{"compound": "isolated H2O molecule on free-standing 1L h-BN with a 4-atom pore formed by removing one N and its three nearest neighbours, whose 6 rim atoms are each bonded to one H", "method": "HSE06-D3(BJ) on r2SCAN+rVV10 geometries", "remark": "r2SCAN+rVV10 missed its lab check on the few such cases measured", "adsorption energy (in its physisorption well, negative if bound) [eV]": -0.360}